| crystal | space group | system | theory | remark | result |
|---|---|---|---|---|---|
| In5B2Sb3As4 | R3m | - | rVV10 | - | near-Fermi-level density of states (DOS, window half-width ≈ 0.4 eV) 0.120 states/eV per atom |
| trigonal Si3C | No. 156 | - | WC | - | near-Fermi-level density of states (DOS, window half-width ≈ 0.4 eV) 0.187 states/eV per atom |
| orthorhombic PbGe5Si2 | No. 25 | - | r2SCAN+SOC | - | near-Fermi-level density of states (DOS, window half-width ≈ 0.4 eV) 0.041 states/eV per atom |
| cubic Sr4Au4BiSb3 | No. 215 | - | MGGAC | - | near-Fermi-level density of states (DOS, window half-width ≈ 0.4 eV) 0.050 states/eV per atom |
| trigonal B3P2Bi | No. 156 | constrained to the B3P2Sb lattice | DFT-HSE06 | - | near-Fermi-level density of states (DOS, window half-width ≈ 0.4 eV) 0.053 states/eV per atom |
| TaNiCu4 | F-43m | - | DFT-r2SCAN | - | near-Fermi-level density of states (DOS, window half-width ≈ 0.4 eV) 0.472 states/eV per atom |
| tetragonal Sc2HfIn3 | No. 123 | - | DFT-r2SCAN | doubtful: the cells may be in different spin or electronic states, so their differences needn't come from the stated change | near-Fermi-level density of states (DOS, window half-width ≈ 0.4 eV) 0.760 states/eV per atom |
| rhombohedral MoPd3Se8 | No. 148 | - | DFT-PBEsol | - | near-Fermi-level density of states (DOS, window half-width ≈ 0.4 eV) 0.580 states/eV per atom; G_H 39.64 GPa; VRH-averaged elastic modulus E 106.1 GPa; max. Γ phonon freq. (computed cell) 242.7 cm^-1; formation energy referenced to the Pbca phases of PdSe2 and MoSe2 -60.26 meV/atom; VRH Poisson's ratio 0.338 |
| Ni5AuSn6 | R-3 | -0.75% biaxial strain in the (0001) plane | DFT-r2SCAN | - | near-Fermi-level density of states (DOS, window half-width ≈ 0.4 eV) 0.454 states/eV per atom; strain energy 1.163 meV/atom; mean in-plane stress σ_∥ (positive = tensile) -1.418 GPa |
| rhombohedral NbIr3 | No. 166 | - | DFT (LDA) | - | near-Fermi-level density of states (DOS, window half-width ≈ 0.4 eV) 0.433 states/eV per atom |
| L10 IrMn | P4/mmm | +1.8% shear strain between [110] and [001] | DFT-r2SCAN | - | near-Fermi-level density of states (DOS, window half-width ≈ 0.4 eV) 1.110 states/eV per atom; max. Γ phonon freq. (computed cell) 253.2 cm^-1; max. atomic spin moment m_s 3.434 μB; strain energy 2.155 meV/atom; shear stress 2.784 GPa |
| tetragonal AgInAl3 | No. 107 | - | DFT-PBEsol | doubtful | near-Fermi-level density of states (DOS, window half-width ≈ 0.4 eV) 0.286 states/eV per atom |
| trigonal Ga3N2As | No. 156 | biaxially strained by +2% in the (10-10) plane | DFT-PBEsol | - | near-Fermi-level density of states (DOS, window half-width ≈ 0.4 eV) 0.174 states/eV per atom; mean in-plane stress σ_∥ (positive = tensile) 4.124 GPa |
| orthorhombic Sc3Hf2AlRh6 | No. 71 | - | v2-sregTM | - | near-Fermi-level density of states (DOS, window half-width ≈ 0.4 eV) 0.592 states/eV per atom |
| Ti3AlN4 | Pm-3m | - | DFT-HSE06 | - | near-Fermi-level density of states (DOS, window half-width ≈ 0.4 eV) 0.273 states/eV per atom |
| tetragonal ordered Hf2.5Zr0.5As4 | No. 82 | - | DFT-r2SCAN | - | near-Fermi-level density of states (DOS, window half-width ≈ 0.4 eV) 0.169 states/eV per atom; max. Γ phonon freq. (computed cell) 214.5 cm^-1; formation energy referenced to the I-43d phases of Hf3As4 and Zr3As4 -0.124 meV/atom |
| Mg3Co4Si4 | I-43m | - | WC | - | near-Fermi-level density of states (DOS, window half-width ≈ 0.4 eV) 0.422 states/eV per atom |
| trigonal ordered ZrPtSe3.5Te0.5 | No. 156 | - | DFT-r2SCAN | - | near-Fermi-level density of states (DOS, window half-width ≈ 0.4 eV) 0.176 states/eV per atom |
| cubic Ba2NbSnO6 | No. 225 | - | BEEF-vdW | - | near-Fermi-level density of states (DOS, window half-width ≈ 0.4 eV) 0.167 states/eV per atom; G_H 63.18 GPa; VRH-averaged elastic modulus E 161.4 GPa; max. Γ phonon freq. (computed cell) 692.3 cm^-1; VRH Poisson's ratio 0.277; longitudinal sound velocity v_l (polycrystalline) 5.726 km s⁻¹ |
| triclinic SnPb7Si4 | No. 1 | - | r2SCAN+rVV10 | - | near-Fermi-level density of states (DOS, window half-width ≈ 0.4 eV) 0.362 states/eV per atom |
| tetragonal MnPb2 | No. 140 | constrained to the MnSn2 lattice | DFT (LDA) | - | near-Fermi-level density of states (DOS, window half-width ≈ 0.4 eV) 0.800 states/eV per atom; spin polarization ratio near the Fermi energy -23.67 %; max. atomic spin moment m_s 2.789 μB |
| Sm2ZnAl | Cmmm | - | DFT-PBEsol | - | near-Fermi-level density of states (DOS, window half-width ≈ 0.4 eV) 3.735 states/eV per atom; spin polarization ratio near the Fermi energy 83.15 %; max. atomic spin moment m_s 5.644 μB |
| AlB2-type ZrB2 | - | - | DFT-r2SCAN | - | near-Fermi-level density of states (DOS, window half-width ≈ 0.4 eV) 0.092 states/eV per atom |
| monoclinic TiVN2 | No. 12 | - | r2SCAN+rVV10 | doubtful: a missing or small moment may come from starting with too little spin, or none | near-Fermi-level density of states (DOS, window half-width ≈ 0.4 eV) 0.558 states/eV per atom |